ZrPtCu2 (No. 123) by BLYP => electronic DOS in a window of about ±0.2 eV centered on the Fermi energy 1.157 states/eV per atom